Calculated properties

compound, symmetry, case, functional, deformation potential Ξ of the conduction band [eV]
Mg4CdSe5, Cmc21, "temperature: 900, bands: hse06, carriers: electrons, doping: 19", "strained cells' levels (r2SCAN, without spin-orbit coupling)", 3.1
MgHg2Te3, Imm2, "temperature: 600, bands: hse06, carriers: electrons, doping: 19", "strained cells' levels (r2SCAN, without spin-orbit coupling)", 4.8
Mg5Te4S, I-4, "temperature: 600, bands: hse06, carriers: electrons, doping: 19", "strained cells' levels (r2SCAN, without spin-orbit coupling)", 3.1
CaGa2S4, Cccm, -, "strained cells' levels (r2SCAN, without spin-orbit coupling)", 1.5
rhombohedral Sb2Te3, -, -, "strained cells' levels (r2SCAN, without spin-orbit coupling)", 3.6
Cd5OS4, I-4m2, -, "strained cells' levels (r2SCAN, without spin-orbit coupling)", 3.2
Ca2Ni3O8, C2/m, -, "strained cells' levels (r2SCAN, without spin-orbit coupling)", 1.5
Zn2GeSiAs4, I-4, -, "strained cells' levels (r2SCAN, without spin-orbit coupling)", 4.2
In2MoO6, P42/mnm, -, "strained cells' levels (r2SCAN, without spin-orbit coupling)", 1.8
ordered Mg0.25Zn0.75Se, I-42m, -, "strained cells' levels (r2SCAN, without spin-orbit coupling)", 5.3
wurtzite ZnTe, P63mc, -, "strained cells' levels (r2SCAN, without spin-orbit coupling)", 7.3
AgGa3As2Se2, P-4m2, -, "strained cells' levels (r2SCAN, without spin-orbit coupling)", 6.5